Computed values

trigonal IrRhAg₂S₄(101̄0) (P3̄m1, no. 164) by DFT (r2SCAN) → surface energy per unit area 0.70 J/m2
rhombohedral Gd₄Ba₃O₉(011̄2) (R32, no. 155) by DFT (r2SCAN) → surface energy per unit area 0.87 J/m2
tetragonal TcMo₂(103) (P4₂/mmc, no. 131) by r²SCAN+rVV10 → surface energy per unit area 3.58 J/m2
Ca3MgNi8O16 (Pm), (30-2) surface by DFT (r2SCAN) → surface energy per unit area 1.44 J/m2
Ca2MgPd3 (R-3m), (01-15) surface by DFT (r2SCAN) → surface energy per unit area 1.04 J/m2
hexagonal SnCuTi(101̄3) (P6₃mc, no. 186) by r²SCAN+rVV10 → surface energy per unit area 1.58 J/m2
orthorhombic IrLaSb₃(011) (Pbcm, no. 57) by DFT (r2SCAN) → surface energy per unit area 0.89 J/m2
CrRh3 (P63/mmc), (0001) surface by DFT (r2SCAN) → surface energy per unit area 2.17 J/m2
orthorhombic Ta₂YN₄(001) (Cmcm, no. 63) by DFT (r2SCAN) → surface energy per unit area 1.87 J/m2
rhombohedral Zn₃Ag(0001) (R3̄m, no. 166) by DFT (r2SCAN) → surface energy per unit area 0.80 J/m2
cubic Mg₃K₆As₄S₁₂(211) (I4̄3d, no. 220) by DFT (r2SCAN) → surface energy per unit area 0.30 J/m2
rhombohedral W₃Nb(011̄8) (R3̄m, no. 166) by DFT (r2SCAN) → surface energy per unit area 3.23 J/m2
rhombohedral KCsSb(0001) (R3̄m, no. 166) by DFT (r2SCAN) → surface energy per unit area 0.19 J/m2
trigonal HfAl₂S₄(101̄6) (P3m1, no. 156) by r²SCAN+rVV10 (remark: may be polar) → surface energy per unit area 0.72 J/m2
hexagonal InZnAc(112̄4) (P6₃mc, no. 186) by r²SCAN+rVV10 → surface energy per unit area 1.10 J/m2
ZrSn2Se4 (C2/m), (10-1) surface by r²SCAN+rVV10 → surface energy per unit area 0.17 J/m2
orthorhombic RuVB₄(011) (Pmmn, no. 59) by DFT (r2SCAN) → surface energy per unit area 2.91 J/m2
PbFCl-type zirconium oxysulfide(001) by DFT (r2SCAN) → surface energy per unit area 0.47 J/m2
rhombohedral Zn₉Cu₆Mg₂Ca₂(112̄0) (R3̄m, no. 166) by DFT (r2SCAN) → surface energy per unit area 1.16 J/m2
cubic BiMg₂₃La₆(100) (Fm3̄m, no. 225) by DFT (r2SCAN) → surface energy per unit area 0.84 J/m2
triclinic Cs₄Te₂Se₃S(011) (P1, no. 1) by r²SCAN+rVV10 → surface energy per unit area 0.27 J/m2
Sb2Te (P-3m1), (0001) surface by r²SCAN+rVV10 → surface energy per unit area 0.26 J/m2
rhombohedral W₄V(011̄8) (R3̄m, no. 166) by DFT (r2SCAN) → surface energy per unit area 3.72 J/m2
Rb2GaAlSn4 (P21), (301) surface by DFT (r2SCAN) → surface energy per unit area 0.43 J/m2